DFT results

1. CuRuTeO₆ (space group No. 15), at 300 K: r2SCAN phonon thermal conductivity 5.5 W/m·K, kL (no isotope scattering) 5.5 W/m·K, lattice thermal conductivity κL for 100 nm grains 4.0 W/m·K, lattice thermal diffusivity 2.0 mm²/s, isochoric volumetric heat capacity 2.80 MJ/(m³ K), heat-capacity-weighted anharmonic phonon linewidth as a percentage of frequency 2.1
2. double perovskite Ba₂YOsO₆: r²SCAN and HSE06 ε(0) 22
3. MgAl2S4 (space group R-3m), holes: HSE06+SOC Seebeck coefficient at 900 K and a carrier concentration of 1e+18 cm⁻³ 759 uV/K, Seebeck coefficient at 900 K and a carrier concentration of 1e+19 cm⁻³ 561 uV/K, Seebeck coefficient at 900 K and a carrier concentration of 1e+20 cm⁻³ 363 uV/K, Seebeck coefficient at 900 K and a carrier concentration of 1e+21 cm⁻³ 166 uV/K
4. ZnGaON (space group No. 26): r2SCAN average on-site force constant of Zn 162 N/m, average on-site force constant of Ga 316 N/m, average on-site force constant of O 201 N/m, average on-site force constant of N 308 N/m